DFT-LDA gives monoclinic tetracyanoethylene in P21/c, no. 14 a V/N of 13.1 Å3/atom.

PET-OMat-S (machine-learned potential) gives tetragonal AlFeGa in I4mm, no. 107 (at 6 gigapascals) a V/N of 12.4 Å3/atom.

DFT (r2SCAN) predicts that orthorhombic CoSiZr in Pnma, no. 62 ((100) biaxial strain, ε = -1.5%) has a V/N of 14.3 Å3/atom.

DFT (r2SCAN) gives trigonal Ga4In2PSb5 in P3m1, no. 156 a V/N of 29.5 Å3/atom.